First-principles data

With r²SCAN with half a core hole, we obtain for an O atom (neighbours Ga at 1.88 Å (which has 4 O), Zn at 2.00 Å (3 O), Zn at 2.10 Å (4 O), In at 2.18 Å (5 O); 2.97 Å from the defect) at an O vacancy (charge +2; the missing O was bonded to 1 In, 1 Ga and 2 Zn; nearest metals Zn at 2.2 Å, In at 2.5 Å, Ga at 2.7 Å, Zn at 3.0 Å and In at 3.5 Å) in amorphous InGaZnO4 (cooled at 3 K/ps) (remark: such values missed their lab check; a learned potential made the glass; includes a lasting rearrangement of the glass) a shift of the onset of the O K-edge absorption (relative to the same atom without the defect) of 0.22 eV and a shift of the centroid of the O K-edge absorption (relative to the same atom without the defect) of -0.01 eV.